First-principles data

NaCl-type neodymium(III) nitride
functional: r²SCAN
density: 7.67 g/cm³
energy above competing phases: -257 meV/atom
expt.: density 7.7 g/cm³ (X-ray density)

HfP<sub>2</sub>O<sub>6</sub> (P2<sub>1</sub>)
functional: r²SCAN
volume: 14 Å³/atom

Be<sub>3</sub>Si<sub>6</sub>H<sub>8</sub>F<sub>6</sub> (C2)
functional: r²SCAN with independent particles and HSE06's gap
spread of the onset of absorption between polarisations: 1.61 eV
electronic permittivity by independent particles: 3.32
limiting solar efficiency of a film 500 nm thick: 0.5 %
absorption coefficient at 589 nm: 0.00 per μm

RuFe<sub>2</sub>S<sub>6</sub> (P-3)
functional: r²SCAN+rVV10
shear modulus: 140 GPa
Young's modulus: 329 GPa

CrBe<sub>19</sub>O<sub>20</sub> (P-4m2)
functional: r²SCAN+U
volume: 7 Å³/atom

MoNbN (P4/mmm)
functional: r²SCAN
density: 8.98 g/cm³
cohesive energy: 6.40 eV/atom
states at Fermi level: 0.474 per eV per atom

In<sub>2</sub>SeS (R3m)
functional: r²SCAN+rVV10
bulk modulus: 30 GPa

V<sub>2</sub>TiSr<sub>3</sub>O<sub>9</sub> (P-3m1)
functional: r²SCAN
volume: 12 Å³/atom